DFT results

- HCl-modified H-Si(110) (originally one H on each top Si, 2.4 HCl/nm² added), recoil ejection of H from the surface, T = 0 K, cell area A = 1.25 nm², outward recoil ⊥ surface, outermost H bound to 1 surface Si: RPBE on r²SCAN geometries (remark: the same calculation in r2SCAN missed its lab check on differences between elements' cohesive energies) energy cost of removing a neutral hydrogen atom with all atomic positions fixed 3.56 eV